With r2SCAN+rVV10, we obtain for Ca-substituted perovskite SrTiO3 (4 Ca on Sr sites per 8 formula units) (one quasi-random cell, (111) film at +2% biaxial strain, space group P1) (remark: not checked against measurements) an oxygen character of the valence-band-edge states of 0.98, a CBM Ti fraction of 0.92 and a CBM O fraction of 0.05.